{"compound": "amorphous InGaZnO₄ cooled from the melt at 270 K/ps", "system": "In atom (neighbours O at 2.07, 2.12, 2.16 and 2.28 Å; H at 1.92 Å; nearest metal Ga at 3.11 Å; 1.92 Å from the defect) at an O vacancy holding one H (charge +1; as H on metal; the missing O was bonded to 2 In and 2 Zn; nearest metals In at 1.9 Å, In at 2.4 Å, Zn at 2.8 Å, Zn at 2.8 Å and Zn at 3.0 Å)", "method": "LAK ΔSCF on r2SCAN geometries", "remark": "not checked against measurements; a learned potential made the glass; without the cell's charged background, about 0.2 eV higher per unit of positive charge", "In 3d binding energy relative to the average for indium in the defect-free film [eV]": 0.44}